Calculated properties

MoO2I2 + Si → MoO2I + SiI reaction with all species adsorbed on Mo(110)
functional: harmonic transition-state theory on r2SCAN+rVV10//rev-vdW-DF2
remark: the same calculation in rev-vdW-DF2 missed its lab check on barriers; a bond is so stretched that an adsorbate may be little more than its pieces
common logarithm of the rate constant of the back reaction in s⁻¹ per site, at 300 °C and unit coverages: 8.7

HCN(ads) → CH(ads) + N(ads) on Si-terminated PtSi(011) (axes b < a < c)
functional: harmonic transition-state theory on RPBE//rev-vdW-DF2
remark: the surface itself rearranges; a lower minimum than the products' lies just after the saddle; a much lower path may exist
common logarithm of the rate constant of the back reaction in s⁻¹ per site, at 300 °C and unit coverages: 8.0